{"compound": "AlN", "system": "Al vacancy defect, charge -1, spin 1, about Cs symmetry, nucleus: N with 3 Al at 1.79 to 1.82 Å, 3.37 Å from the atom with the most spin, mean of 2 alike", "method": "r2SCAN on HSE06 geometries", "remark": "in a test radical the isotropic part was over 25% off the all-electron value", "isotropic ¹⁴N hyperfine coupling a [MHz]": 6.29, "axial ¹⁴N hyperfine coupling b (A∥ = a + 2b) [MHz]": 3.36}
{"compound": "(Zn, Zr)-codoped w-GaN with Zn on 8.33% and Zr on 8.33% of cation sites", "system": "(0001) film at -2% biaxial strain, one quasi-random Ga40Zn4Zr4N48 cell", "method": "r2SCAN+rVV10", "effective coordination number of Ga": 4.0, "mean bond length of Ga [Å]": 1.930, "effective coordination number of Zn": 4.0, "mean bond length of Zn [Å]": 2.010, "effective coordination number of Zr": 4.0, "mean bond length of Zr [Å]": 2.044}
{"compound": "thermal ALD of Ir on Ir(111) from Ir(C2H4)2Cp, then H2O2", "system": "doses: 10 Pa for 2 s then 100 Pa for 10 s, with 5 s purges", "method": "a mean-field microkinetic model on r2SCAN+rVV10//rev-vdW-DF2 (worse than guessing on published processes)", "remark": "this model missed its lab check; the model has no sink for the precursor's carbon, so any that stays limits growth; near this end, a gap in growth may be false, as a full layer can jam in the model", "lowest temperature of the ALD window (scanned from 50 to 400 °C) [°C]": 325}
{"compound": "amorphous HfO2 with 6.7 OH per nm²", "system": "reaction [C4H10N]* + Hf(NMe2)4 → NMe2* + [C4H10N]Hf(NMe2)3 (Hf(NMe2)4 = tetrakis(dimethylamido)hafnium) at a full inhibitor layer of butylamine (bound by BuNH2 + OH* → C4H10N* + H2O; 4.2 per nm²), less one molecule per cell,, 1.19 nm² cell, gas at 10 Pa", "method": "transition-state theory on HSE06-D3(BJ)//r2SCAN+rVV10", "remark": "not checked against measurements; from a constrained structure, not a true saddle; in the adsorbed product the ligand only bridges to the surface; one patch of a glass that a learned potential made; the constraint may raise the top; the products lie above the transition state; with estimated vibrations", "log10 of the net rate per site in s⁻¹, ignoring competing reactions (150 °C)": -11.2, "log10 of the net rate per site in s⁻¹, ignoring competing reactions (250 °C)": -10.6, "log10 of the net rate per site in s⁻¹, ignoring competing reactions (350 °C)": -10.1}
{"compound": "SiO2 film on (11-20)-oriented 4H-SiC", "system": "Si atom (bonded to 4 O at 1.61 to 1.63 Å; 4.8 Å into the amorphous SiO2 from the interface) in a stack", "method": "HSE06 ΔSCF", "remark": "atoms' shifts narrowly missed their lab check; one small model of the interface; the frozen core made Si's shifts 12% too large in test molecules; includes this model's interface dipole", "core-level Si 2p binding-energy shift (relative to the mean line inside the 4H-SiC) [eV]": 2.41}
{"compound": "amorphous solid Ta60Si15N25", "system": "melt-quenched", "method": "PBEsol", "remark": "a learned potential made the glass", "density [g/cm³]": 13.5}
{"compound": "aqueous conversion of [Ru(NH3)(OH)4(H2O)] (octahedral, triplet) to [Ru(NH3)(OH)4] (trigonal bipyramidal, singlet)", "system": "balanced by liquid water", "method": "LC-ωPBE-D3(BJ)/SMD//B3LYP-D4 with no outer waters", "remark": "not checked against measurements", "standard Gibbs energy change at 25 °C [kJ/mol]": 1.5}
{"compound": "loss of Br⁻ from ReBr2 on gas-phase electron attachment to leave neutral ReBr", "method": "B2GP-PLYP-D3(BJ)//ωB97X-D3(BJ)", "remark": "not checked against measurements; a ground state's spin is unsure", "thermochemical threshold energy at 0 K [eV]": 0.93}
{"compound": "180° domain wall parallel to (10-10) in ZnS (wurtzite, P6_3mc)", "system": "the zigzag inversion boundary IDB*, at +4% biaxial strain across the polar axis", "method": "PBEsol", "remark": "not checked against measurements", "wall energy [mJ/m²]": 108.6, "barrier for the whole wall to move one step [mJ/m²]": 194.6, "change in polarization across the wall [μC/cm²]": 117.5}
{"compound": "RhAl", "space_group": "Pm-3m", "system": "Rh on Al's site", "method": "r2SCAN + dilute-defect thermodynamics", "remark": "not checked against measurements", "effective (Arrhenius) formation energy at 300 °C (stoichiometric crystal) [eV]": 2.56, "effective (Arrhenius) formation energy at 300 °C (0.2 at.% excess Al) [eV]": 4.25, "effective (Arrhenius) formation energy at 300 °C (0.2 at.% excess Rh) [eV]": 0.88}
{"compound": "gas-phase dissociative electron attachment e⁻ + Ge(OH)(OiPr) → Ge(OiPr) + OH⁻", "method": "B2GP-PLYP-D3(BJ)//ωB97X-D3(BJ)", "remark": "not checked against measurements", "thermochemical threshold energy at 0 K [eV]": 2.76}
{"compound": "rutile-based superlattice of TiO2 and HfO2 layered parallel to the (100) plane", "system": "2 and 2 cation planes in turn, stress-free, space group Pc, the ideal rutile cell's axes", "method": "LDA", "remark": "the same calculation in r2SCAN+rVV10 missed its lab check; the cell is polar, so this may be a frozen ferroelectric's response; undoped rutile TiO2 comes out much too soft", "soft-mode frequency along a [cm-1]": 186, "soft-mode frequency along b [cm-1]": 183, "soft-mode frequency along c [cm-1]": 164, "soft-mode share of the ionic permittivity along a": 0.46, "soft-mode share of the ionic permittivity along b": 0.45, "soft-mode share of the ionic permittivity along c": 0.10}
{"compound": "CH2 adsorbed on the Si/Ti termination of Ti5Si3(0001)", "method": "rev-vdW-DF2", "remark": "this method missed its lab check; the program warned about an electronic state", "formation energy (against CH4(g) and H2(g)) [eV]": -0.05}
{"compound": "argon–bromine neutral-atom pair in isolation", "system": "lowest electronic state found, relative to the separate atoms", "method": "scalar-relativistic PBE0", "remark": "not checked against measurements", "interaction energy (1.8 Å apart) [eV]": 6.648, "interaction energy (2 Å apart) [eV]": 3.237, "interaction energy (2.2 Å apart) [eV]": 1.519, "interaction energy (2.4 Å apart) [eV]": 0.683, "interaction energy (2.6 Å apart) [eV]": 0.292, "interaction energy (2.8 Å apart) [eV]": 0.116}
{"compound": "amorphous In-Ga-Zn oxide (In:Ga:Zn = 4:1:1)", "method": "r2SCAN", "remark": "a learned potential made the glass", "share of O atoms with coordination number 3 [%]": 37, "share of O atoms with coordination number 4 [%]": 62, "share of O atoms with coordination number 5 [%]": 1}
{"compound": "H_i in amorphous InGaZnO4 with a low mass density of 5.53 g/cm³", "system": "mean over samples", "method": "DD-PBE0 + transition-state theory with r2SCAN prefactors", "remark": "a learned potential made the glass; the activation energy is too high, to judge by measurements", "log10 of the defect's diffusivity in cm²/s (at 100 °C, Fermi level at the conduction band minimum, with trapping at charge -1)": -21.4, "log10 of the defect's diffusivity in cm²/s (at 200 °C, Fermi level at the conduction band minimum, with trapping at charge -1)": -17.1, "log10 of the defect's diffusivity in cm²/s (at 300 °C, Fermi level at the conduction band minimum, with trapping at charge -1)": -14.3, "log10 of the defect's diffusivity in cm²/s (at 400 °C, Fermi level at the conduction band minimum, with trapping at charge -1)": -12.4}
{"compound": "amorphous Al2O3 surface with an OH density of 7.2 nm⁻²", "system": "reaction [C6H6N]* + WF6 → F* + [C6H6N]WF5 at a full inhibitor layer of aniline (bound by aniline + OH* → C6H6N* + H2O; 4.5 per nm²), less one molecule per cell,, 1.11 nm² cell", "method": "r2SCAN+rVV10", "remark": "not checked against measurements; from a constrained structure, not a true saddle; one patch of a glass that a learned potential made; the slab has a lower form", "transition-state energy (relative to the separated reactants) [eV]": 0.63, "activation barrier (from the adsorbed state) [eV]": 1.53}
{"compound": "bixbyite In2O3", "space_group": "Ia-3", "system": "H interstitial neighboring an O interstitial, charge -1, C3 symmetry, local vibrational mode: the 2nd highest of 5, a bend or wag of H across its bond to O, 2-fold degenerate", "method": "r2SCAN", "isotope shift of the harmonic wavenumber (¹⁸O in place of ¹⁶O at the defect's O) [cm-1]": -1.3}
{"compound": "gaseous HfOF2", "system": "name: difluorooxohafnium", "method": "ωB97M-V without VV10//ωB97X-D3(BJ)", "dipole moment [D]": 4.58}
{"compound": "gas-phase abstraction reaction of NbF5 with SiH3 to give NbF4 and SiH3F", "method": "transition-state theory with Eckart tunneling on ωB97M-V//ωB97X-D3(BJ)", "remark": "not checked against measurements; overstated, as the saddle lies below the reactants", "log10 of the rate constant in cm³ molecule⁻¹ s⁻¹ (100 °C, high-pressure limit)": -13.9, "log10 of the rate constant in cm³ molecule⁻¹ s⁻¹ (200 °C, high-pressure limit)": -13.7, "log10 of the rate constant in cm³ molecule⁻¹ s⁻¹ (300 °C, high-pressure limit)": -13.6, "log10 of the rate constant in cm³ molecule⁻¹ s⁻¹ (400 °C, high-pressure limit)": -13.5}
{"compound": "rearranged configuration of a-Si3N4 with surface NH2 and NH after Br-for-NH2 substitution at 1.7 nm⁻²", "system": "1.16 nm² cell", "method": "r2SCAN+rVV10", "remark": "one patch of a glass that a learned potential made", "mean Bader charge (added Br bonded to 1 Si) [e]": -0.73, "mean Br-Si bond length (added Br bonded to 1 Si) [Å]": 2.286}
{"compound": "added Li atom in a-Na2Si2O5", "system": "charge +1, mean over cells' lowest sites", "method": "r2SCAN", "remark": "this method missed its lab check; a learned potential made the glass", "distance from Li to its nearest atom [Å]": 1.86}
{"compound": "sinoite (Si2N2O)", "system": "O antisite on the N site, charge +1, C1 symmetry, atom: the defect's O, with 3 Si as neighbours", "method": "HSE06 at r2SCAN's lattice", "single-atom (Einstein) wavenumber (stiffest axis, with all other atoms held) [cm-1]": 658}
{"compound": "Ag", "system": "substitutional Sb dopant", "method": "r2SCAN", "remark": "the same calculation in PBEsol missed its lab check", "isotropic principal value of the elastic dipole (positive if it expands the crystal) [eV]": 5.1}